Formula	System	Method	Remark	Removal energy of the most easily removed site found, with surface species providing any ligands [eV]
initially bare monoclinic HfO2(-111), after adsorbing 6.9 HF per nm²	removal of one surface atom as H2O(g), 1.31 nm² cell	HSE06//r2SCAN+rVV10	not checked against measurements; a rebuilt layer, which a real surface needn't reach; an upper bound	1.24
Cl-terminated Si(100)-(2×1), one Cl per dimer atom, after substituting F for 3.4 Cl per nm²	removal of one surface atom as SiF2(g), 1.18 nm^2 surface supercell	HSE06//r2SCAN+rVV10	not checked against measurements; an upper bound	5.06